First-principles data

Formula & Space group & System & Method & Remark & Result \\
\hline
diamond cubic Si & Fd-3m & (111) surface, 6.3 Å film, hydrogen-capped & TPSS & - & EA 3.46 eV \\
lutetium gallium boride LuGaB4 & Cmmm, #65 & - & DFT-LDA & doubtful & electronic DOS in a window of about ±0.4 eV centered on the Fermi energy 0.128 states/eV per atom \\